First-principles data

PBEsol on HSE06 geometries gives the S-F pair (S$_\text{O}$–F$_\text{O}$) in monoclinic HfO$_{2}$ (charge 0, spin 1/2, on the O site with 3 Hf at a mean 2.08 Å and the O site with 3 Hf at a mean 2.08 Å, about C1 symmetry, nucleus: Hf with 7 O at 2.05 to 2.26 Å, 3.17 Å from the atom with the most spin) (remark: this charge is never the stable one) a Voronoi spin population of the atom of 0.130 electrons.